Task: estimate the r²SCAN+rVV10 on r²SCAN geometries result for an extra Ru atom in amorphous Ge2As3Se5 (charge 0, mean over cells' lowest sites) (remark: not checked against measurements; a learned potential made the glass; the guest binds to a flaw of the glass in some cells; the glass settled further in some cells).
Answer: solution energy relative to bulk Ru -0.01 eV and solution energy relative to a free Ru atom -6.68 eV

Task: estimate the rev-vdW-DF2 result for an ordered monolayer of the thiol C12H26S (R-SH → RS* + ½ H2, R = dodecyl) on bare CoSi2(111), ending in a Si-Co-Si trilayer (areal density 5.47 nm⁻², 2-molecule supercell).
Answer: N_gauche in the tails 0 per cell, average number of bonds between adsorbate and surface, Nb 2 per molecule, mean S_ads–Si_surf bond length 2.22 Å and mean S_ads–Co_surf bond length 2.29 Å

Task: estimate the LAK on r²SCAN geometries result for a Zn atom (bonded to 4 O and 1 H; to 4 O without the defect; 1.67 Å from the defect) at interstitial H (charge -1; as H on metal; nearest metals Zn at 1.6 Å, Zn at 1.7 Å, Ga at 3.0 Å, Ga at 3.1 Å and Zn at 3.6 Å) in amorphous In-Ga-Zn oxide (In:Ga:Zn = 1:1:4) (remark: such values missed their lab check; a learned potential made the glass; usually not the lowest form at this charge).
Answer: ⁶⁷Zn NMR quadrupolar coupling parameter C_Q -15.6 MHz

Q: What does DFT-r2SCAN give for cleavage fracture on a (100) plane decorated with Cu_Ti substitutional defects in titanium nitride (Fm-3m) (2.79 Cu/nm² (1 per 4 in-plane primitive cells), charge-neutral cell, cleaved between planes 2.12 Å apart, Ti and N in the outermost layer of both faces)?
A: The traction at a rigid opening displacement of 0.25 Å is 27.0 GPa, the traction at a rigid opening displacement of 0.38 Å is 29.1 GPa, the traction at a rigid opening displacement of 0.45 Å is 28.9 GPa, the traction at a rigid opening displacement of 0.65 Å is 25.3 GPa, the traction at a rigid opening displacement of 0.9 Å is 18.6 GPa and the traction at a rigid opening displacement of 1.4 Å is 8.35 GPa.

Q: What does r²SCAN molecular dynamics give for one impact of a neutral 25 eV Ar atom on initially bare W(110) after adding 7.1 Cl per nm² (impinging normally, impact parameters 1.48 Å (Cl, 1.9 Å above the top) and 0.57 Å (W, at the top), slab 0 K, depth below the host's uppermost atom, negative if above) (remark: one trajectory, not a mean)?
A: The projectile's kinetic energy 1.2 fs into the simulation is 25.01 eV, the projectile's kinetic energy 7.1 fs into the simulation is 24.93 eV, the projectile's kinetic energy 13 fs into the simulation is 24.19 eV, the projectile's kinetic energy 19.2 fs into the simulation is 21.05 eV, the projectile's kinetic energy 26 fs into the simulation is 15.12 eV and the projectile's kinetic energy 34.1 fs into the simulation is 11.14 eV.

Task: estimate the PBEsol ΔSCF on r²SCAN+rVV10 geometries result for an F atom (bonded to Ga of the surface) of reacted WF6 (split into F5W (on Ga and O) and F (on Ga)) on pristine β-Ga2O3(010) (coverage = 0.73/nm2) (remark: its lab check passed, but had no case like this; the surface is metastable, as it has a lower form; other products may be lower).
Answer: EB(F 1s) (adsorbate-free surface E_vac = 0, calibrated to one experimental line) 689.20 eV

Task: estimate the DFT-HSE06 result for the Hf_{Al}–Li_{Al} center in aluminum nitride (charge +1, spin 1, about Cs symmetry, nucleus: Al with 4 N at 1.87 to 1.89 Å, 1.89 Å from the atom with the most spin, mean of 2 alike, the higher in isotropic coupling's size of 2 such).
Answer: ²⁷Al quadrupolar coupling constant 3.94 MHz, quadrupolar asymmetry parameter ηQ 0.52, net spin within the atom's Voronoi cell -0.002 electrons, l = 0 projected spin population in the atom's PAW sphere -0.003 electrons, spin-up minus spin-down p occupation in the atom's PAW sphere -0.005 electrons and d-projected spin magnetization within the atom's PAW sphere 0.004 electrons

Q: What does DFT-r2SCAN give for a vacant O site near the interface of the Hf0.5Zr0.5O2/SiO2 stack on the (001) face of Si (0.6 Å into the amorphous SiO2 from interface 2, the first interface of SiO2 with Hf0.5Zr0.5O2, at a site bonded to 2 Si) (remark: one site in one model; shallow levels aren't counted)?
A: The most stable charge state over the full Si bandgap is 0.00 e.

Task: estimate the HSE06 ΔSCF on r²SCAN+rVV10 geometries result for a surface Zr atom (bonded to 6 O, and to O of the adsorbate; 0.9 Å below the adsorbate-free surface's top heavy atom; one of 2 alike) beside intact adsorbed CoCp(CO)2 on bare monoclinic ZrO2(-111) (coverage 0.75 per nm²) (remark: its lab check passed, but had no case like this; less sure, as electrons probably drifted into a level that the hole pulls down; less sure for a transition metal in a compound).
Answer: Zr 3d5/2 CLS relative to the substrate component 0.03 eV

Q: What does HISS give for the point defect Si_{Al} in α-aluminum oxide (R-3c) (total magnetic moment 0 μB for q = +1 and 1 μB for q = 0) (remark: one charge is never the lowest (negative U); from an extrapolated curve; such barriers missed their lab check, and real ones can be far lower)?
A: The classical barrier for electron capture at charge state +1 (configuration-coordinate diagram) is 0.39 eV, the non-radiative electron-capture barrier by Marcus theory, starting from charge state +1 is 0.33 eV and the Eb (Marcus), hole capture, q = 0 is 2.30 eV.

Q: What does RPBE give for H diffusion in the Ir bulk (remark: the same calculation in r2SCAN missed its lab check)?
A: The Em of interstitial H is 0.31 eV.

Q: What does DFT-r2SCAN give for H_i near the SiO2/Si0.5Ge0.5(001) interface, Si0.5Ge0.5 strained to Si (on the a-SiO2 side, 1.1 Å from interface 2, bonds: 1 O at charge +1, 1 Si at charge -1) (remark: one site in one model; shallow levels aren't counted; its rebonding leaves an atom further out short of a bond)?
A: The stable charge state at the VBM of Si0.5Ge0.5 is 0.00 e and the most stable defect charge when the Fermi energy is at the bottom of the Si0.5Ge0.5 conduction band is -1 e.